At the LAK on r2SCAN geometries level, a Zn atom (bonded to 3 O and 1 H; to 4 O without the defect; 1.63 Å from the defect) at an O vacancy holding one H (charge -1; as H on metal; the missing O was bonded to 1 In, 1 Ga and 1 Zn; nearest metals Zn at 1.6 Å, Ga at 2.0 Å, In at 2.5 Å, Ga at 3.2 Å and Zn at 3.7 Å) in low-density a-InGaZnO$_{4}$ model with ρ = 4.75 g·cm⁻³ (remark: such values missed their lab check; a learned potential made the glass; metals trap two of the electrons, and in HSE06 such forms are almost never as stable as charge +1) shows a QCC C_Q for Zn-67 of -20.3 MHz.